formula & space group & theory & remark & energy of mixing from YMoN3 and BiMoN3 in the C2/c structure [meV/atom] \\
\hline
Y$_{3}$BiMo$_{4}$N$_{12}$ (yttrium bismuth molybdenum nitride) & C2 & DFT-HSE06 & doubtful: it includes the strain energy of another functional's geometry & 15.59 \\